Simulation summary

compound & symmetry & system & method & remark & result \\
\hline
WSi2 & I4/mmm & Ta migration by the interstitial mechanism & r²SCAN & not checked against measurements; may not be converged with the cell's size & E$_{sol}$ of Ta at the highest saddle point (μ_Ta = E$_{bulk}$) 10.05 eV \\
the gas-phase reaction CoCp(CO)2 + Si(CH3)(OSiH3)3 → Co(CH3)(CO)2 + Si(OSiH3)3(cyclo[CHCHCHCHCH]) & - & second reactant: a molecular model of a methyl; surface modeled: a low-k organosilicate & ωB97M-V//ωB97X-D3(BJ) & - & Eckart tunneling enhancement factor at 100 °C for the highest TS of the reaction on the triplet surface 1; Eckart tunneling enhancement factor at 200 °C for the highest TS of the reaction on the triplet surface 1; Eckart tunneling enhancement factor at 300 °C for the highest TS of the reaction on the triplet surface 1; Eckart tunneling enhancement factor at 400 °C for the highest TS of the reaction on the triplet surface 1 \\
gaseous Mo(NtBu)F2 & - & name: (tert-butylimido)difluoromolybdenum & binary-encounter-Bethe (BEB) theory on Hartree-Fock orbitals with an ωB97M-V threshold & not checked against measurements; Hartree-Fock's electronic state may differ from DFT's & total electron-impact ionization cross section Q$_{ion}$(10 eV) 0.127 Å²; total electron-impact ionization cross section Q$_{ion}$(12 eV) 0.353 Å²; total electron-impact ionization cross section Q$_{ion}$(15 eV) 1.22 Å²; total electron-impact ionization cross section Q$_{ion}$(20 eV) 4.43 Å²; total electron-impact ionization cross section Q$_{ion}$(30 eV) 10.1 Å²; total electron-impact ionization cross section Q$_{ion}$(50 eV) 15.3 Å² \\
amorphous phase of In-Ga-Zn-O with 3:1:2 cation stoichiometry & - & O atom (bonded to 3 In and 1 Zn; 3.35 Å from the defect) (the lower in coupling of 2 such) at interstitial H (charge -1; as a hydroxyl; nearest metals Zn at 2.4 Å, Zn at 2.4 Å, Zn at 2.5 Å, In at 2.8 Å and In at 2.9 Å) & LAK on r2SCAN geometries & such values missed their lab check; a learned potential made the glass; metals trap two of the electrons, and in HSE06 such forms are almost never as stable as charge +1 & C_Q (e²qQ/h) of ¹⁷O -2.66 MHz \\
As-doped 2H-WS$_2$ (P63/mmc) with 1% of S sites substituted (3.7×10²⁰ cm⁻³) & - & bulk layered host at its undoped r2SCAN+rVV10 lattice constants, regularly spaced neutral dopants, without spin-orbit effects & TASK on r2SCAN+rVV10 geometries & not checked against measurements & penetration of the Fermi level into the valence band 0.262 eV; Fermi level position below the conduction band minimum 1.599 eV \\
bare Mo(110) surface & - & reaction InCp → C5H4In* + H* (by C-H scission; InCp = (cyclopentadienyl)indium), in-plane cell area 1.12 nm² & r2SCAN+rVV10 & this method missed its lab check on barriers; a higher saddle may lie on the way; the adsorbed molecule has a nearly broken bond & E$_{TS}$ − E$_{IS}$, with the adsorbed state as initial state (IS) 0.33 eV \\
one H substituting for O in amorphous In-Ga-Zn oxide (In:Ga:Zn = 1:4:1) & - & - & HSE06 (relaxed in HSE06) & a learned potential made the glass; not checked against measurements; the RPA puts such levels lower in energy; some of its traps are shallow in r2SCAN, and may ionise in a larger cell & site-to-site standard deviation of the +1/-1 thermodynamic transition level 0.24 eV; site-to-site standard deviation of the +1/-1 thermodynamic transition level, allowing any energy-lowering hop in each charge state 0.24 eV \\
MoSi$_2$ & - & (3 2 $\bar{1}$) free surface, C11b structure, unreconstructed, vicinal to (110), lowest-energy edge termination in PBEsol at midway chemical potentials, whose least coordinated atom is Si with 5 neighbours, stoichiometric & PBEsol & not checked against measurements & E$_{vac}$ − E$_F$ 4.36 eV \\
bare RuAl(110) & - & Ti atom (bonded to 4 F, and to Ru of the surface) of intact adsorbed TiF4, coverage 1.00 per nm² & r2SCAN+rVV10 & - & minimum Ti–F bond length 1.77 Å; Ti-F bond length (max) 2.02 Å; bond length between adsorbate Ti and surface Ru 2.36 Å; height above the topmost non-hydrogen atom of the adsorbate-free surface 2.1 Å \\
the (31-43) twin boundary in hcp Hf & - & - & r²SCAN & not checked against measurements; may depend on the cell's size; the boundary is a wide layer & work of separation into two free surfaces 3.25 J/m² \\
($\bar{1}$11) facet of monoclinic HfO$_2$ hydroxylated to 2.3 terminal and 2.3 bridging OH sites per nm² & - & band of the O-H stretch of hydrogen-bonded OH bonded to two Hf (2 modes per cell) at the reacting site before the step O-H* + HfCl4 → O-HfCl3* + HCl, 1.3 nm² per periodic cell & r2SCAN+rVV10 & such values missed their lab check in r2SCAN+rVV10 & intensity-weighted ⟨ν̃_harm⟩ 3113 cm^-1; harmonic wavenumber with deuterium substituted for hydrogen 2271 cm^-1 \\
complex formation step Ba(H$_2$O)$_9$²⁺ + F⁻ ⇄ BaF(H$_2$O)$_7$⁺ + 2 H$_2$O in aqueous medium & - & - & ωB97M-V/SMD//B3LYP-D4 with no outer waters & this method missed its lab check; the method's mean absolute error on like measurements is 8.1 log units & log10 of the association constant at 25 °C 11.2; ΔG° of reaction at 25 °C -64.2 kJ/mol \\
an isolated pair of neutral F and Sr atoms & - & lowest electronic state found, relative to the separate atoms & scalar-relativistic r2SCAN & not checked against measurements & interaction energy at a separation of 1 Å 49.48 eV; interaction energy at a separation of 1.1 Å 29.77 eV; interaction energy at a separation of 1.2 Å 17.49 eV; interaction energy at a separation of 1.3 Å 9.378 eV; interaction energy at a separation of 1.4 Å 3.835 eV; interaction energy at a separation of 1.5 Å 0.044 eV \\
a-Si$_3$N$_4$ slab terminated by NH$_2$ (4.3 nm⁻²) and NH (4.3 nm⁻²) & - & reaction Mo(CO)6 → MoC6O6(NH2)* (in which the surface's Si-N bond parts, with what it took from the surface in brackets), in-plane cell area 1.16 nm² & r2SCAN+rVV10 & this method missed its lab check on barriers; its edge-sharing tetrahedra may be unusually reactive; one patch of a glass that a learned potential made; the slab has a lower form & E$_{TS}$ − E$_{IS}$, with the adsorbed state as initial state (IS) 1.55 eV; E$_{TS}$ relative to the separated reactants 1.00 eV \\
gas-phase reaction Zn(NEtMe)2 → Zn(NHMe)(NEtMe) + C2H4 & - & - & CCSD(T)//PBE0-D3(BJ) & not checked against measurements & ΔH‡ (298 K), one step 264.2 kJ/mol \\
bare Ru(0001) surface & - & reaction [C5HF6O2]* + RuO4 → [C5HF6O2]O2RuO2* at a full inhibitor layer of hexafluoroacetylacetone (enol) (bound by Hhfac → C5HO2F6* + ½ H2; 2.5 per nm²), 1.57 nm² slab cell, gas phase at 10 Pa & transition-state theory on optB88-vdW//r2SCAN+rVV10 & not checked against measurements; the product can fall back, so it assumes a further step that takes 1 s; with estimated vibrations & log10 of the site-normalised net rate (s⁻¹) at 150 °C, parallel reactions not considered -9.9; log10 of the site-normalised net rate (s⁻¹) at 250 °C, parallel reactions not considered -10.5; log10 of the site-normalised net rate (s⁻¹) at 350 °C, parallel reactions not considered -10.9 \\